formula & space group & case & functional & result \\
\hline
YAl$_2$SiGe & P$\bar{3}$m1, #164 & superlattice with 2/2 periodicity & PET-OMat-S (machine-learned potential) & volume per atom 20.6 Å3/atom \\
AlB2-type TaB2 & P6/mmm & - & PBE & near-Fermi-level density of states (DOS, window half-width ≈ 0.4 eV) 0.326 states/eV per atom \\